First-principles data

1. tetragonal Nb2ZrCN2 (I4/mmm), (001) surface, 20.0 Å film: PBEsol specific surface energy 1.25 J/m2
2. hexagonal BiLi3 (P6_3/mmc), (0001) surface, 17.0 Å film: r2SCAN+D3(BJ) computed minimum direct energy gap 1.313 eV